Calculated properties

1. tetragonal Bi2OS2 [P4/nmm]: r²SCAN+D3(BJ) harmonic mean of the directional hole effective masses 0.222 mₑ